Computed values

With LAK on r²SCAN geometries, we obtain for an O atom (bonded to 3 Ga; 2.84 Å from the defect) at an O vacancy (charge 0; the missing O was bonded to 1 In, 2 Ga and 1 Zn; nearest metals Ga at 1.5 Å, Zn at 1.7 Å, Ga at 2.3 Å, In at 2.3 Å and Ga at 3.5 Å) in In-Ga-Zn oxide (amorphous, 1:4:1 metal atomic ratio) (remark: such values missed their lab check; a learned potential made the glass) a C_Q(¹⁷O) of 4.74 MHz.

Calculations on a substitutional Ag impurity at the Ga site (AgGa) in gallium arsenide (GaAs) (N↑ − N↓ equivalent to 1 μB at q = -1 and 0 μB at q = -2) with HSE06 (remark: such energies were too low in their lab check) yield a vertical photoluminescence energy for electron capture at charge -1 of 0.66 eV, an E_opt (vertical), electron photoionization to the conduction band from charge -2 of 0.88 eV, a photon energy of vertical emission on hole capture at charge -2, if radiative of 0.47 eV and a vertical absorption energy for exciting a valence band electron to the defect at charge -1 of 0.69 eV.